Simulation summary

Formula, Space group, Case, Theory, Result
NaSbSeTe, Pmn21, "ultrathin sheet, 1 layer", PBE+D3(BJ), avg. NN distance r_NN 2.756 Å; thickness t measured between outermost atomic centres 9.515 Å; lattice parameter along the a axis 4.233 Å; unit-cell parameter b 4.267 Å
MoN(110), I4/mmm, 6.0 Å film, PBE, avg. NN distance r_NN 2.019 Å; extent of the slab's atomic coordinates along the surface normal 4.184 Å; minimum distance between any two atoms 1.986 Å
tetragonal SiS2(110), -, 7.6 Å film, PBE, avg. NN distance r_NN 2.084 Å; extent of the slab's atomic coordinates along the surface normal 7.874 Å; minimum distance between any two atoms 1.955 Å
HfTa2C3(001), Immm, 4.8 Å film, PBE, avg. NN distance r_NN 2.210 Å; extent of the slab's atomic coordinates along the surface normal 3.301 Å; minimum distance between any two atoms 2.149 Å